Formula	Space group	measured	Method	Result
MnCoB2	No. 119	-	PET-OMat-S (machine-learned potential)	Hill shear modulus 144.1 GPa; VRH Young's modulus 369.0 GPa; C11 385.0 GPa; C12 248.6 GPa; C13 178.6 GPa; C33 545.1 GPa
InGa4P5	R3m	-	PET-OMat-S (machine-learned potential)	Hill shear modulus 43.62 GPa; VRH Young's modulus 108.7 GPa; C11 134.5 GPa; C12 41.46 GPa; C13 34.53 GPa; C33 151.7 GPa
Ru2Nb3N5	No. 166	-	PET-OMAD-S (machine-learned potential)	Hill shear modulus 120.4 GPa; VRH Young's modulus 315.6 GPa; C11 502.6 GPa; C12 229.2 GPa; C13 197.1 GPa; C33 324.6 GPa
ZrSiO4	Cmmm	ZrSiO4 (phase not stated): shear modulus 109 GPa (isotropic average); ZrSiO4 (zircon, I41/amd): Young's modulus 195 GPa (298 K)	SevenNet-l3i5 (machine-learned potential)	Hill shear modulus 120.2 GPa; VRH Young's modulus 310.1 GPa
ScIn2AlO6	No. 146	-	SevenNet-l3i5 (machine-learned potential)	Hill shear modulus 72.02 GPa; VRH Young's modulus 189.4 GPa; C11 295.5 GPa; C12 151.9 GPa; C13 106.5 GPa; C33 234.7 GPa
AlBP2	No. 160	-	optB88-vdW	Hill shear modulus 70.79 GPa; VRH Young's modulus 172.0 GPa; C11 188.3 GPa; C12 44.45 GPa; C13 46.57 GPa
Cd2HgS2Te	No. 156	-	PET-OMAD-S (machine-learned potential)	Hill shear modulus 13.61 GPa; VRH Young's modulus 37.51 GPa; C11 73.99 GPa; C12 40.25 GPa; C13 37.24 GPa; C33 82.98 GPa
MnCoPd3Ni3	P-4m2	-	PET-OMat-S (machine-learned potential)	Hill shear modulus 69.36 GPa; VRH Young's modulus 181.0 GPa; C11 206.2 GPa; C12 139.8 GPa; C13 120.7 GPa; C33 218.1 GPa